Calculated properties

h-BN (space group P63/mmc), N on B's site next to a vacancy of B, at the measured lattice, charge +1, spin 1, about C2v symmetry, nucleus: B with 3 N at 1.43 to 1.47 Å, 2.51 Å from the atom with the most spin, mean of 2 alike by DD-PBE0 on HSE06 geometries => isotropic ¹¹B hyperfine coupling constant -1.29 MHz, b(¹¹B) (A∥ = a + 2b) -0.53 MHz, nuclear quadrupole coupling constant of ¹¹B 3.55 MHz, net spin within the atom's Voronoi cell 0.019 electrons